First-principles data

Formula	Space group	Case	Functional	Mean atomic volume [Å³ per atom]
GeSeS	I212121	-	r2SCAN+rVV10	25
MoAlO4	Cmmm, no. 65	-	r²SCAN	10
ScLa3Ge3	Pnma, no. 62	-	r²SCAN	26
MoTaO4	I41md, no. 109	-	HSE	12
AlFeCaGe2	P3m1, no. 156	-	r²SCAN	21
ordered HgI0.5Cl0.5	P-421m, no. 113	-	r2SCAN+rVV10	32
MoMn3N4	Pmn21, no. 31	-	r²SCAN	12
RhHfAs	Pnma, no. 62	-	r²SCAN	16
AlFe4GeSi3	P4mm, no. 99	-	r²SCAN	11
Nb4TiTe2S6	Cmce, no. 64	-	r²SCAN	20
Zr2CuS4	Fd-3m, no. 227	-	r²SCAN	20
In3SbS4	P21/m, no. 11	-	r2SCAN+rVV10	26
SnCu2PS4F	Cmc21, no. 36	-	r2SCAN+rVV10	18
Ge2Sb4Se3	R-3m	-	r2SCAN+D4	28
Pd3Ge2O5	P2/c	-	r²SCAN	11
Al2Fe3	I41/amd, no. 141	-	r²SCAN	12
CrSi2O5	C2/m	-	r2SCAN+U+rVV10	14
Ag3InGeO5	P-1	-	r²SCAN	14
Ti7Ge	Pmmn	-	r²SCAN	17
ZrSr3O5	C2/m, no. 12	-	r²SCAN	16
Mg4Na	I4/m, no. 87	-	r²SCAN	24
AuGeAs	R3m, no. 160	nonmagnetic calculation	r2SCAN+rVV10	24
PdMn3	P63/mmc, no. 194	-	r²SCAN	15
RuAs4	P21/c, no. 14	nonmagnetic calculation	r2SCAN+rVV10	19